DFT results

Within a mean-field microkinetic model on r2SCAN+rVV10//rev-vdW-DF2 (worse than guessing on published processes), thermal ALD of Ru on Ru(0001) from Ru(CH2CHCHCH2)(PhEt), then O2 (doses: 10 Pa for 2 s then 100 Pa for 10 s, with 5 s purges, PhEt: ethylbenzene) (remark: this model missed its lab check; the precursor already loosens a ligand as it lands; the model has no sink for the precursor's carbon, so any that stays limits growth) is found to have a lowest temperature of the ALD window (scanned from 50 to 400 °C) of 350 °C.
Mo deposition on an Mo(110) substrate by thermal ALD with sequential exposures to Mo(CH2CHCHCH2)3 and then N2O (doses: 10 Pa for 2 s then 100 Pa for 10 s, with 5 s purges) was studied in a mean-field microkinetic model on rev-vdW-DF2 (worse than guessing on published processes) (remark: this model missed its lab check; depends on steps whose barriers are unknown; the precursor already loosens a ligand as it lands; the model has no sink for the precursor's carbon, so any that stays limits growth; saturation is unsure, as dense layers rebuild the surface; rests on which adsorbates are assumed to crowd each other; the precursor may go on decomposing, so the real window may end far lower; the film may be impure), where its lowest temperature of the ALD window (scanned from 50 to 400 °C) equals 400 °C.
thermal ALD of RuSi on Ru/Si-terminated CsCl-type RuSi(110) from Ru(Me-amd)2(CO)2, then SiHCl3, then H2 (doses: 10 Pa for 2 s then 100 Pa for 10 s then 100 Pa for 10 s, with 5 s purges, Me-amd: N,N'-dimethylacetamidinate) was studied in a mean-field microkinetic model on optB88-vdW//rev-vdW-DF2 (worse than guessing on published processes) (remark: this model missed its lab check; growth from the precursor alone may be false; the model has no sink for the precursor's carbon, so any that stays limits growth; some by-products' volatility is assumed; saturation is unsure, as dense layers rebuild the surface; a dose's limit may be the assumed depth at some temperatures), where its lowest temperature of the ALD window (scanned from 50 to 400 °C) equals 325 °C.
Within a mean-field microkinetic model on optB88-vdW//rev-vdW-DF2 (worse than guessing on published processes), thermal ALD of WSi2 on Si-terminated tetragonal WSi2(112) from WF6, then SiH3N(CH3)2 (doses: 10 Pa for 2 s then 100 Pa for 10 s, with 5 s purges) (remark: this model missed its lab check; some by-products' volatility is assumed; saturation is unsure, as dense layers rebuild the surface; the window has gaps; a dose's limit may be the assumed depth at some temperatures) is found to have a lowest temperature of the ALD window (scanned from 50 to 400 °C) of 250 °C and a highest temperature of the ALD window (scanned from 50 to 400 °C) of 350 °C.
thermal-mode ALD of TaSi2, step 1 TaCl5, step 2 SiH2I2, on the Si-terminated TaSi2(10-12) growth surface (doses: 10 Pa for 2 s then 100 Pa for 10 s, with 5 s purges) was studied in a mean-field microkinetic model on optB88-vdW//rev-vdW-DF2 (worse than guessing on published processes) (remark: this model missed its lab check; some by-products' volatility is assumed; a dose's limit may be the assumed depth at some temperatures), where its lowest temperature of the ALD window (scanned from 50 to 400 °C) equals 275 °C and its highest temperature of the ALD window (scanned from 50 to 400 °C) equals 400 °C.
thermal ALD of rhodium on (111)-oriented rhodium by sequential exposure to Rh(C2H4)2(acetylacetonate) and H2 (doses: 10 Pa for 2 s then 100 Pa for 10 s, with 5 s purges, acac: acetylacetonate) was studied in a mean-field microkinetic model on optB88-vdW//rev-vdW-DF2 (worse than guessing on published processes) (remark: this model missed its lab check; the model has no sink for the precursor's carbon, so any that stays limits growth), where its lowest temperature of the ALD window (scanned from 50 to 400 °C) equals 200 °C.
Within a mean-field microkinetic model on r2SCAN+rVV10//rev-vdW-DF2 (worse than guessing on published processes), thermal ALD of NiSi2 on Si-terminated NiSi2(111) using NiCl2(TMEDA) followed by SiH3CH3 (doses: 10 Pa for 2 s then 100 Pa for 10 s, with 5 s purges, tmeda: tetramethylethylenediamine) (remark: this model missed its lab check; growth from the precursor alone may be false; the model has no sink for the precursor's carbon, so any that stays limits growth; some by-products' volatility is assumed; the precursor may be bound too weakly, as this method favours another spin; saturation is unsure, as dense layers rebuild the surface; a dose's limit may be the assumed depth at some temperatures) is found to have a lowest temperature of the ALD window (scanned from 50 to 400 °C) of 375 °C.
Within a mean-field microkinetic model on r2SCAN+rVV10//rev-vdW-DF2 (worse than guessing on published processes), thermal atomic layer deposition of iridium on the Ir(111) surface from CpIr(η4-C4H6) followed by H2 (doses: 10 Pa for 2 s then 100 Pa for 10 s, with 5 s purges) (remark: this model missed its lab check; the model has no sink for the precursor's carbon, so any that stays limits growth) is found to have a lowest temperature of the ALD window (scanned from 50 to 400 °C) of 250 °C.
Within a mean-field microkinetic model on rev-vdW-DF2 (worse than guessing on published processes), thermal ALD of RhSi on Si-terminated MnP-type RhSi(011) (b < a < c) using Rh(CH2CHCH2)3 followed by SiH3N(CH3)2 (doses: 10 Pa for 2 s then 100 Pa for 10 s, with 5 s purges) (remark: this model missed its lab check; growth from the precursor alone may be false; the precursor already loosens a ligand as it lands; the model has no sink for the precursor's carbon, so any that stays limits growth; rests on which adsorbates are assumed to crowd each other; the precursor may go on decomposing, so the real window may end far lower; the film may be impure) is found to have a lowest temperature of the ALD window (scanned from 50 to 400 °C) of 300 °C.
Within a mean-field microkinetic model on RPBE//rev-vdW-DF2 (worse than guessing on published processes), thermal ALD of RhAl on Al/Rh-terminated RhAl(110) from RhCp(CO)2, then Al(CH3)2Cl, then H2 (doses: 10 Pa for 2 s then 100 Pa for 10 s then 100 Pa for 10 s, with 5 s purges) (remark: this model missed its lab check; the model has no sink for the precursor's carbon, so any that stays limits growth) is found to have a lowest temperature of the ALD window (scanned from 50 to 400 °C) of 400 °C.
thermally activated (plasma-free) ALD of NiAl on NiAl(110) exposing both Al and Ni, exposures in the order NiCl2, Al(CH3)2Cl, H2 (doses: 10 Pa for 2 s then 100 Pa for 10 s then 100 Pa for 10 s, with 5 s purges) was studied in a mean-field microkinetic model on optB88-vdW//rev-vdW-DF2 (worse than guessing on published processes) (remark: this model missed its lab check; growth from the precursor alone may be false; a dose's limit may be the assumed depth at some temperatures), where its lowest temperature of the ALD window (scanned from 50 to 400 °C) equals 350 °C and its highest temperature of the ALD window (scanned from 50 to 400 °C) equals 350 °C.
thermal ALD of MoSi2 on Si-terminated tetragonal MoSi2(112) from MoI4, then SiH3N(CH3)2 (doses: 10 Pa for 2 s then 100 Pa for 10 s, with 5 s purges) was studied in a mean-field microkinetic model on r2SCAN+rVV10//rev-vdW-DF2 (worse than guessing on published processes) (remark: this model missed its lab check; growth from the precursor alone may be false; some by-products' volatility is assumed; saturation is unsure, as dense layers rebuild the surface; a dose's limit may be the assumed depth at some temperatures), where its lowest temperature of the ALD window (scanned from 50 to 400 °C) equals 250 °C and its highest temperature of the ALD window (scanned from 50 to 400 °C) equals 400 °C.